a free-standing (10-10) film of 6 cation layers cut from wurtzite (P63mc) AlN (2×1 cell, with 2 NH3 taken up on each face per 31 Å² cell) was studied in r²SCAN+rVV10 (remark: not checked against measurements), where its surface stress along the cell's 6.20 Å edge (positive if tensile) equals -0.85 N/m, its surface stress perpendicular to the cell's 6.20 Å edge (positive if tensile) equals -1.10 N/m and its magnitude of the shear surface stress along the cell's 6.20 Å edge equals 0.00 N/m.